Simulation summary

## protolytic elimination of CH4 from In(CH3)3 + HI to form In(CH3)2I in the gas phase
ωB97X-D3(BJ) results
In-I distance (new bond in the first product): 2.66 Å
In-I Mayer bond order (new bond in the first product): 0.98
Hirshfeld charge on the In in the first product: 0.56 e
H-C distance (new bond in the second product): 1.10 Å
H-C Mayer bond order (new bond in the second product): 1.00